formula  system  method  remark  formation energy at the electrode's Fermi level (against O2 molecules) [eV]  scavenging energy to move this site's O into the electrode (negative if favourable) (on an inner site of the electrode's N, which is pushed towards the interface or into it) [eV]  energy to move this site's O to the nearer interface (negative if favourable) [eV]
oxygen vacancy in TiN(001)/a-HfO2/TiN(001) stack (+5.2 O/nm²)  site in the amorphous HfO2 film with 4 Hf bonds, 7.8 Å from the electrode's outermost plane at interface 1, 8.6×10¹³ cm⁻²  LAK  one site in one model; the defect moves or rebonds away from this site; includes another atom's leaving its site; includes a wider rearrangement of the stack; a lone defect's would differ; not checked against measurements  1.98  2.60  0.18